Task: estimate the r2SCAN on HSE06 geometries result for the S_N–C_B center in cubic boron nitride (No. 216) (charge +1, spin 1/2, about C3v symmetry, nucleus: B with 3 N at 1.53 to 1.54 Å and 1 S at 1.77 Å, 3.08 Å from the atom with the most spin, mean of 3 alike).
Answer: boron-11 quadrupole coupling constant (QCC) 0.64 MHz and Voronoi spin population of the atom 0.004 electrons